First-principles data

Crystal, System, Theory, Remark, Nuclear quadrupole coupling constant C_Q of ¹⁷O [MHz], Quadrupolar asymmetry parameter ηQ
non-crystalline InGaZnO4 formed by cooling at 3 kelvin per picosecond, "O atom (bonded to 1 In and 2 Zn; 3.78 Å from the defect) at interstitial H (charge -1; as a hydroxyl; nearest metals Ga at 2.4 Å, In at 2.7 Å, Ga at 2.7 Å, In at 2.9 Å and Ga at 3.2 Å)", r²SCAN, "such values missed their lab check; a learned potential made the glass; it may ionize in a larger cell; metals trap two of the electrons, and in HSE06 such forms are almost never as stable as charge +1", 4.64, 0.55